Formula, System, Method, Remark, Bond length Mo-O [Å], Shortest bond length Mo-Mo [Å], Longest bond length Mo-Mo [Å], Bond length Mo-Cl (to the adsorbate) [Å]
"O-covered Mo(110) (0.50 ML, threefold sites, 2×1)", "surface Mo atom (bonded to O and 10 Mo, and to Cl of the adsorbate; 1.1 Å below the adsorbate-free surface's top heavy atom; one of 3 alike) beside intact adsorbed WCl5, adsorbate coverage of 0.89 per nm²", r²SCAN+rVV10, "partly dissociated, with a bond stretched by over 18%; at best metastable, as a reacted form is lower", 2.07, 2.61, 3.18, 2.57